Within DFT (r2SCAN), the (101̄0) surface of GdZnIn intermetallic (P6₃/mmc) (a half layer of Gd termination above ZnIn) is found to have an atom-projected moment m of the Gd atoms closest to the surface of 7.32 μ_B.
The (121̄) surface of As1 Bi1 Ni1 O5 (P1̄) (O (out of 3 O) termination above Ni, BiO, As, O, 2 O (out of 3 O) and 3 O) was studied in r²SCAN+U, where its atom-projected moment m of the Ni atoms closest to the surface equals 1.59 μ_B.
Within DFT (r2SCAN), the (0001) surface of Ni₃Pd₂ intermetallic (R3̄m) (Pd termination above Ni) is found to have an atom-projected moment m of the Ni atoms closest to the surface of 1.03 μ_B.
The (100) surface of iron(III) niobate (FeNbO₄) (C2/m) (O termination above Nb) was studied in r²SCAN+U, where its atom-projected moment m of the Fe atoms closest to the surface equals 3.75 μ_B.